## InGaZnO4 in the amorphous state, O atom (bonded to 1 In, 1 Ga and 1 Zn; 3.72 Å from the defect) at interstitial H (charge -1; as a hydroxyl; nearest metals Ga at 2.4 Å, In at 2.6 Å, Ga at 2.7 Å, Zn at 2.8 Å and In at 3.3 Å)
LAK on r²SCAN geometries results
remark: such values missed their lab check; a learned potential made the glass; it may ionize in a larger cell; metals trap two of the electrons, and in HSE06 such forms are almost never as stable as charge +1
¹⁷O quadrupolar coupling constant C_Q: 4.70 MHz

## OH-terminated α-quartz SiO2(0001) (geminal silanols, 9.7 OH/nm²), etch step (*O)2SiF2 + HCl(g) + H2O(g) → (*O)SiClF2 + *OH + H2O(g) (HCl breaking the Si-O back bond, with H2O as the proton's relay), 1.44 nm² supercell
RPBE//r²SCAN+rVV10 results
remark: r2SCAN+rVV10 missed its lab check on barriers; a higher saddle may lie on the way; the saddle covers only a later part of the step
energy of the transition state with respect to the infinitely separated reactants: 1.78 eV